* hcp Y (P63/mmc): DFT (PBE) bulk modulus B0 41 GPa [expt.: bulk modulus = 41 GPa (hcp)]